adsorbed HF on Mo(110) / r2SCAN+rVV10//rev-vdW-DF2 (remark: the same calculation in rev-vdW-DF2 missed its lab check on binding energies) / adsorption free energy in the harmonic approximation at 200 °C and 10 Pa: 0.53 eV / adsorption free energy in the harmonic approximation at 300 °C and 10 Pa: 0.72 eV / adsorption free energy in the harmonic approximation at 400 °C and 10 Pa: 0.91 eV